Relaxed structures from a DFT study of Zn on Al's site at the Al core of the 30° Shockley partial in AlP (F-43m)

They can include metastable forms and reference structures, such as a clean host or a free molecule. Learned potentials proposed many of the starting structures, and made any amorphous part.

The defect in the dipole's cell (Al287P288Zn, charge -1), relaxed in r2SCAN:
576
Lattice="20.7067 -18.9869 0.9243 19.6401 18.9869 -0.847 0 0 15.4947" pbc="T T T"
P 12.066 9.082 -0.362
Al 27.742 9.867 -0.307
P 16.6 5.922 -0.198
P 23.322 5.911 -0.172
Al 18.845 6.703 -0.168
Al 25.555 6.696 -0.227
P 18.815 9.074 -0.181
P 25.518 9.071 -0.23
Al 14.319 9.867 -0.245
Al 21.054 9.858 -0.178
P 14.345 12.241 -0.221
Al 23.285 13.017 -0.174
Al 23.401 3.535 -0.116
Al 16.67 3.555 -0.133
P 21.054 12.23 -0.143
Al 16.592 13.031 -0.149
P 16.658 15.402 -0.062
P 23.307 15.39 -0.099
Al 14.695 0.402 0.038
Al 21.286 0.382 0.027
Al 18.906 16.207 -0.042
P 12.531 -0.445 0.127
Al 25.943 -2.728 0.216
Al 12.556 -2.821 0.273
P 28.296 -6.701 0.371
Al 10.359 -6.082 0.448
P 30.556 -3.466 0.361
Al 30.54 -5.852 0.459
P 10.396 -3.755 0.453
P 8.1 -6.761 0.57
Al 5.881 -2.794 0.682
Al 32.82 -2.72 0.793
P 5.932 -0.41 0.816
Al 3.774 0.429 0.922
P 39.809 -0.405 1.025
Al 37.584 0.394 1.088
P 32.998 -0.366 1.175
P 4.087 2.785 1.16
Al 6.362 3.555 1.225
P 6.42 5.926 1.326
Al 33.3 3.608 1.412
P 33.35 5.975 1.452
Al 8.681 6.691 1.5
P 9.254 -0.594 1.613
P 11.029 2.714 1.609
P 31.081 2.91 1.561
P 13.215 5.918 1.649
Al 28.881 6.752 1.592
P 28.868 9.117 1.614
Al 10.941 9.904 1.553
Al 13.271 3.547 1.722
Al 26.749 3.545 1.729
P 26.669 5.929 1.708
Al 15.465 6.706 1.726
P 15.448 9.078 1.703
Al 24.404 9.854 1.715
P 24.396 12.226 1.747
P 28.998 -0.431 1.838
P 17.797 2.759 1.825
P 24.517 2.754 1.825
Al 20.038 3.543 1.834
P 19.967 5.914 1.776
Al 22.205 6.697 1.763
P 22.17 9.07 1.755
Al 17.694 9.864 1.754
P 17.708 12.237 1.789
Al 19.948 13.028 1.804
Al 24.655 0.375 1.912
P 20.001 15.402 1.887
Al 22.236 16.205 1.864
P 15.72 -0.4 2.029
P 22.417 -0.405 1.973
Al 11.359 0.385 1.982
Al 17.945 0.393 1.981
P 18.091 -16.216 2.127
Al 20.321 -15.417 2.089
P 20.327 -3.56 2.104
Al 15.853 -2.769 2.133
Al 22.566 -2.77 2.103
P 20.391 -13.044 2.166
Al 22.63 -12.253 2.175
Al 15.934 -12.241 2.224
P 15.942 -9.87 2.249
P 22.656 -9.882 2.202
Al 18.172 -9.086 2.205
Al 24.9 -9.091 2.245
P 18.152 -6.716 2.188
P 24.893 -6.722 2.216
Al 20.387 -5.928 2.171
P 13.634 -3.572 2.231
P 27.098 -3.554 2.187
Al 29.34 -2.703 2.237
Al 31.036 0.628 2.169
Al 13.675 -5.946 2.269
Al 27.138 -5.915 2.283
Al 9.225 -2.9 2.304
P 29.409 -9.909 2.382
Al 11.467 -9.113 2.376
P 11.455 -6.748 2.409
P 31.667 -6.696 2.426
Al 6.981 -5.981 2.517
Al 33.925 -5.933 2.63
P 6.998 -3.614 2.569
Al 7.243 0.397 2.625
P 33.981 -3.563 2.713
Al 36.246 -2.778 2.805
P 2.749 -0.405 2.869
Al 0.535 0.404 2.924
P 36.46 -0.411 3.002
Al 34.23 0.364 3.097
P 7.543 2.718 3.146
P 34.388 2.757 3.315
Al 32.233 6.739 3.408
Al 9.825 3.464 3.481
Al 30.026 3.665 3.532
P 9.819 5.857 3.464
P 29.99 6.023 3.525
P 12.065 9.08 3.512
Al 12.064 6.694 3.564
Al 25.555 6.71 3.643
P 25.523 9.084 3.644
Al 14.316 9.871 3.629
Al 27.75 9.881 3.563
P 27.85 2.75 3.676
P 14.406 2.753 3.697
Al 16.658 3.542 3.744
Al 23.398 3.541 3.747
P 16.595 5.913 3.677
P 23.325 5.917 3.7
Al 18.841 6.7 3.706
P 18.817 9.073 3.692
Al 21.056 9.861 3.696
P 14.337 12.246 3.654
P 21.066 12.237 3.73
Al 16.586 13.031 3.727
Al 23.3 13.029 3.699
Al 27.983 0.35 3.795
P 21.164 2.757 3.781
P 16.642 15.403 3.818
P 23.357 15.408 3.772
Al 18.888 16.205 3.834
P 19.083 -0.404 3.913
P 25.742 -0.404 3.899
Al 14.539 0.392 3.933
Al 21.304 0.387 3.893
P 21.433 -16.209 4.02
Al 23.678 -15.412 4.029
Al 19.206 -2.771 4.032
P 12.277 -0.41 4.047
Al 16.967 -15.426 4.076
P 17.039 -13.046 4.146
P 23.752 -13.04 4.115
Al 19.27 -12.253 4.11
P 19.29 -9.878 4.139
Al 21.528 -9.088 4.135
P 21.513 -6.718 4.116
Al 17.033 -5.934 4.127
Al 23.757 -5.928 4.138
P 16.98 -3.564 4.065
P 23.701 -3.562 4.064
Al 25.947 -2.759 4.091
Al 26.001 -12.253 4.178
P 26.035 -9.877 4.194
Al 14.825 -9.095 4.197
P 14.807 -6.727 4.19
P 28.299 -6.698 4.243
P 30.578 -3.468 4.237
Al 12.492 -2.777 4.152
P 12.601 -9.887 4.282
Al 28.286 -9.081 4.295
Al 10.306 -5.922 4.33
Al 30.547 -5.858 4.335
P 10.257 -3.512 4.342
P 8.093 -6.737 4.443
Al 5.957 -2.791 4.551
P 6.227 -0.414 4.642
Al 32.862 -2.752 4.658
Al 3.96 0.396 4.767
Al 31.128 0.645 4.757
P 39.748 -0.406 4.909
Al 37.53 0.397 4.974
P 4.12 2.766 5.025
P 33.197 -0.431 5.071
Al 6.382 3.544 5.082
P 6.429 5.919 5.188
Al 33.332 3.618 5.279
P 33.358 5.982 5.33
Al 8.685 6.69 5.367
Al 10.942 9.902 5.427
P 10.984 2.684 5.508
P 31.127 2.903 5.454
P 13.203 5.899 5.526
Al 28.877 6.761 5.474
P 28.865 9.123 5.488
Al 13.246 3.522 5.605
Al 26.73 3.546 5.599
P 19.967 5.914 5.649
P 26.667 5.926 5.572
Al 15.456 6.696 5.599
Al 22.205 6.696 5.636
P 15.445 9.07 5.574
P 22.169 9.069 5.629
Al 17.691 9.86 5.626
Al 24.402 9.851 5.59
P 24.39 12.221 5.626
P 17.802 2.759 5.696
P 24.504 2.757 5.694
Al 20.041 3.544 5.707
P 17.709 12.234 5.658
Al 19.949 13.028 5.673
P 20.006 15.402 5.75
Al 22.241 16.211 5.722
P 15.737 -0.406 5.84
P 29.187 -0.353 5.756
Al 17.956 0.393 5.825
Al 24.628 0.385 5.815
P 22.404 -0.407 5.852
P 18.077 -16.214 6
Al 20.311 -15.414 5.964
P 20.387 -13.041 6.04
Al 22.626 -12.244 6.049
Al 20.387 -5.928 6.048
P 20.326 -3.559 5.984
Al 15.853 -2.775 5.989
Al 22.564 -2.772 5.982
Al 15.941 -12.236 6.098
P 15.944 -9.866 6.129
P 22.657 -9.873 6.075
Al 18.174 -9.084 6.081
Al 24.903 -9.083 6.12
P 18.152 -6.714 6.068
P 24.902 -6.71 6.09
Al 13.679 -5.952 6.125
P 13.635 -3.581 6.063
P 27.123 -3.533 6.062
Al 29.372 -2.689 6.103
Al 11.235 0.374 6.066
Al 11.466 -9.118 6.217
P 11.456 -6.755 6.214
Al 27.151 -5.905 6.157
P 29.41 -9.91 6.253
P 31.667 -6.699 6.303
Al 6.976 -5.992 6.404
Al 9.195 -2.894 6.406
Al 33.924 -5.934 6.514
P 6.975 -3.629 6.483
P 33.973 -3.563 6.612
Al 36.237 -2.773 6.69
P 2.773 -0.397 6.671
Al 7.117 0.419 6.715
Al 0.552 0.405 6.751
P 36.433 -0.404 6.914
Al 34.208 0.411 7.033
P 7.504 2.754 7.042
P 9.205 -0.584 7.084
P 34.396 2.785 7.201
P 9.811 5.871 7.34
Al 32.229 6.752 7.282
Al 9.801 3.483 7.369
Al 30.008 3.633 7.389
P 29.995 6 7.391
Al 12.061 6.696 7.438
P 12.067 9.08 7.386
Al 27.741 9.866 7.44
P 27.822 2.782 7.548
P 16.599 5.922 7.549
Al 25.553 6.694 7.519
P 25.518 9.068 7.517
Al 14.32 9.866 7.502
P 14.346 12.24 7.526
Al 27.996 0.415 7.638
P 14.429 2.757 7.567
Al 23.396 3.54 7.631
Al 16.669 3.555 7.614
P 23.32 5.912 7.575
Al 18.843 6.704 7.579
P 18.814 9.074 7.566
Al 21.053 9.859 7.569
P 21.053 12.231 7.604
Al 16.594 13.03 7.598
Al 23.284 13.018 7.573
P 23.307 15.391 7.648
P 21.161 2.754 7.657
P 16.66 15.402 7.685
Al 18.907 16.207 7.705
P 19.053 -0.4 7.792
P 25.77 -0.394 7.751
Al 14.693 0.402 7.786
Al 21.286 0.385 7.776
P 21.438 -16.209 7.884
Al 23.685 -15.413 7.889
P 16.962 -3.557 7.941
P 23.711 -3.556 7.937
Al 19.194 -2.768 7.908
P 12.53 -0.446 7.874
Al 16.978 -15.419 7.958
P 17.042 -13.041 8.022
P 23.754 -13.041 7.979
Al 26.006 -12.262 8.045
Al 19.273 -12.25 7.986
P 19.294 -9.876 8.013
Al 21.531 -9.086 8.011
P 21.519 -6.715 7.99
Al 17.023 -5.928 8.003
Al 23.762 -5.924 8.013
Al 12.555 -2.822 8.02
Al 25.956 -2.753 7.966
P 26.036 -9.884 8.065
Al 14.815 -9.088 8.072
P 14.791 -6.716 8.066
P 28.296 -6.702 8.119
P 30.562 -3.471 8.113
P 12.582 -9.862 8.157
Al 28.286 -9.087 8.168
Al 10.359 -6.083 8.196
Al 30.543 -5.862 8.208
P 10.395 -3.755 8.201
P 8.1 -6.762 8.318
Al 5.881 -2.794 8.43
Al 32.83 -2.721 8.541
P 5.932 -0.41 8.563
Al 3.774 0.43 8.669
P 39.812 -0.405 8.772
Al 37.589 0.395 8.834
P 33.009 -0.366 8.919
P 4.087 2.785 8.908
Al 6.362 3.555 8.972
P 6.42 5.926 9.073
Al 33.31 3.612 9.161
P 33.351 5.978 9.201
Al 8.681 6.691 9.248
P 31.085 2.924 9.314
Al 28.883 6.754 9.346
Al 10.943 9.9 9.3
P 9.253 -0.594 9.361
P 11.029 2.714 9.356
P 13.215 5.917 9.397
P 28.867 9.118 9.362
Al 13.27 3.547 9.47
Al 26.739 3.546 9.511
P 19.965 5.915 9.523
P 26.671 5.925 9.45
Al 15.465 6.706 9.474
Al 22.203 6.698 9.513
P 15.448 9.077 9.451
P 22.17 9.071 9.502
Al 17.694 9.864 9.502
Al 24.402 9.855 9.461
P 17.708 12.237 9.537
P 24.395 12.227 9.493
P 29.007 -0.412 9.597
P 17.796 2.76 9.572
P 24.512 2.757 9.573
Al 20.036 3.544 9.583
Al 19.947 13.028 9.552
P 20.001 15.402 9.635
Al 22.236 16.206 9.612
P 22.426 -0.404 9.716
Al 11.358 0.385 9.729
Al 17.944 0.394 9.728
Al 24.658 0.386 9.691
Al 20.323 -15.416 9.837
P 15.719 -0.4 9.775
P 18.093 -16.215 9.874
P 20.392 -13.043 9.913
Al 22.631 -12.252 9.922
P 22.657 -9.879 9.949
P 18.153 -6.714 9.936
Al 20.389 -5.926 9.919
P 20.33 -3.558 9.851
P 27.099 -3.552 9.942
Al 15.852 -2.769 9.881
Al 22.569 -2.77 9.857
Al 31.069 0.647 9.918
Al 15.935 -12.239 9.971
P 15.942 -9.869 9.996
Al 18.173 -9.085 9.952
Al 24.901 -9.089 9.992
P 24.895 -6.718 9.965
Al 13.675 -5.946 10.017
Al 27.141 -5.918 10.034
P 13.633 -3.573 9.979
Al 29.342 -2.721 9.984
P 29.409 -9.909 10.13
Al 11.467 -9.113 10.124
Al 9.224 -2.9 10.052
P 11.454 -6.748 10.156
P 31.67 -6.701 10.173
Al 6.981 -5.981 10.265
P 6.997 -3.614 10.316
Al 33.927 -5.934 10.377
Al 7.243 0.397 10.372
P 33.984 -3.564 10.461
Al 36.249 -2.779 10.553
P 2.749 -0.404 10.617
P 36.467 -0.411 10.747
Al 0.535 0.404 10.672
Al 34.239 0.364 10.846
P 7.543 2.718 10.893
P 34.39 2.757 11.064
Al 9.825 3.464 11.229
P 9.819 5.857 11.212
Al 32.234 6.74 11.159
Al 30.027 3.668 11.293
P 29.99 6.025 11.276
Al 12.064 6.694 11.312
P 12.066 9.079 11.261
Al 27.75 9.881 11.312
P 14.406 2.753 11.445
P 27.849 2.755 11.437
P 16.595 5.913 11.424
P 23.325 5.916 11.446
Al 25.555 6.712 11.39
P 18.817 9.073 11.44
P 25.523 9.085 11.387
Al 14.316 9.871 11.377
Al 21.056 9.861 11.444
P 14.337 12.246 11.402
Al 23.3 13.029 11.447
P 21.164 2.756 11.527
Al 16.658 3.542 11.492
Al 23.397 3.541 11.508
Al 18.841 6.7 11.455
P 21.066 12.237 11.477
Al 16.585 13.031 11.475
P 23.357 15.408 11.519
Al 21.305 0.387 11.642
Al 27.982 0.358 11.592
P 16.642 15.403 11.566
Al 18.888 16.205 11.583
P 19.084 -0.404 11.656
P 25.744 -0.401 11.658
Al 14.539 0.393 11.68
P 21.433 -16.209 11.768
Al 16.969 -15.425 11.824
Al 23.678 -15.411 11.777
P 16.98 -3.564 11.812
P 23.702 -3.56 11.814
Al 19.207 -2.771 11.781
P 12.277 -0.41 11.795
P 17.039 -13.046 11.893
P 23.752 -13.04 11.862
Al 19.27 -12.252 11.858
Al 26.001 -12.252 11.925
P 19.29 -9.878 11.886
P 26.035 -9.877 11.941
Al 14.825 -9.095 11.945
Al 21.528 -9.088 11.883
P 14.807 -6.726 11.937
P 21.514 -6.717 11.864
Al 17.034 -5.933 11.875
Al 23.758 -5.927 11.889
Al 12.492 -2.776 11.899
Al 25.947 -2.756 11.854
P 12.601 -9.887 12.03
Al 28.286 -9.081 12.044
P 28.299 -6.697 11.993
P 30.577 -3.47 11.979
Al 10.306 -5.921 12.077
Al 30.548 -5.859 12.078
P 10.257 -3.511 12.089
P 8.093 -6.736 12.19
Al 5.956 -2.791 12.298
Al 32.861 -2.75 12.404
P 6.227 -0.414 12.39
Al 3.96 0.396 12.516
Al 31.117 0.626 12.51
P 39.747 -0.406 12.657
Al 37.528 0.397 12.724
P 33.201 -0.431 12.812
P 4.12 2.766 12.773
Al 6.382 3.544 12.829
P 6.429 5.919 12.935
Al 33.325 3.615 13.027
P 33.359 5.981 13.078
Al 8.684 6.691 13.114
P 31.126 2.893 13.204
Al 28.877 6.761 13.229
P 28.866 9.124 13.236
Al 10.942 9.905 13.174
P 10.984 2.684 13.256
P 13.203 5.899 13.274
P 26.664 5.936 13.315
Al 15.457 6.697 13.347
P 15.445 9.071 13.322
Al 24.403 9.85 13.337
P 17.803 2.759 13.443
P 24.507 2.753 13.443
Al 13.246 3.522 13.353
Al 26.736 3.555 13.378
P 19.968 5.914 13.396
Al 22.207 6.695 13.385
P 22.17 9.068 13.376
Al 17.692 9.86 13.374
P 17.709 12.234 13.406
P 24.391 12.221 13.373
Al 19.949 13.028 13.421
P 29.199 -0.346 13.496
Al 20.043 3.543 13.456
P 20.006 15.402 13.498
Al 22.241 16.21 13.47
P 15.738 -0.406 13.586
P 22.4 -0.407 13.594
Al 17.958 0.393 13.571
Al 24.633 0.376 13.595
P 18.077 -16.215 13.748
Al 20.31 -15.415 13.712
P 20.325 -3.56 13.731
Al 15.853 -2.774 13.737
Al 22.564 -2.77 13.736
P 20.387 -13.041 13.787
Al 15.94 -12.236 13.845
Al 22.626 -12.245 13.797
P 22.657 -9.873 13.823
Al 18.174 -9.084 13.829
P 18.151 -6.714 13.815
P 24.903 -6.71 13.838
Al 20.386 -5.928 13.796
P 13.636 -3.581 13.81
P 27.123 -3.528 13.815
Al 29.368 -2.659 13.838
Al 11.236 0.374 13.814
P 15.944 -9.866 13.876
Al 24.903 -9.082 13.868
Al 13.679 -5.951 13.873
Al 27.15 -5.897 13.906
P 29.41 -9.909 14.001
Al 11.467 -9.117 13.966
P 11.457 -6.753 13.961
P 31.665 -6.697 14.05
Al 6.977 -5.992 14.152
P 6.975 -3.629 14.23
Al 9.196 -2.894 14.153
Al 33.922 -5.932 14.261
P 33.97 -3.562 14.36
Al 36.233 -2.773 14.438
P 2.772 -0.397 14.419
Al 0.551 0.404 14.499
Al 7.118 0.419 14.462
P 36.427 -0.403 14.662
P 9.206 -0.584 14.832
Al 34.199 0.411 14.784
P 7.504 2.754 14.79
P 34.393 2.785 14.949
Al 32.229 6.754 15.03
Al 9.801 3.483 15.117
Al 29.978 3.623 15.137
P 9.811 5.871 15.088
P 30.002 5.998 15.139
Al 12.061 6.698 15.186
P 14.43 2.757 15.314
P 27.818 2.782 15.29
Zn 27.985 0.422 15.367
P 21.163 2.753 15.404
P 19.052 -0.401 15.539
P 25.764 -0.396 15.502
P 21.438 -16.21 15.632
Al 23.685 -15.413 15.637
Al 16.975 -15.42 15.706
P 23.754 -13.042 15.726
Al 19.271 -12.252 15.734
P 21.515 -6.721 15.737
Al 17.023 -5.928 15.75
P 16.961 -3.557 15.688
P 23.706 -3.567 15.684
Al 19.193 -2.768 15.654
P 17.041 -13.043 15.77
Al 26.006 -12.262 15.792
P 19.292 -9.879 15.76
P 26.036 -9.885 15.813
Al 14.816 -9.087 15.82
Al 21.529 -9.089 15.758
P 14.792 -6.715 15.814
Al 23.757 -5.928 15.76
P 12.584 -9.86 15.904
Al 28.285 -9.084 15.915
